First-principles data

* Sr$_{2}$Li$_{2}$CTe in Pmn2$_{1}$: TPSS calculated smallest direct gap 0.608 eV
* Al$_{4}$P$_{2}$AsSb in Pm, Sn$_\text{As}$ defect, 1-in-4 replacement: GGA-PBE lattice constant a 6.992 Å, lattice constant b 4.081 Å, lattice constant c 7.118 Å, mean distance from the doped site to its 4 nearest neighbours 2.621 Å, change in volume per atom 1.487 %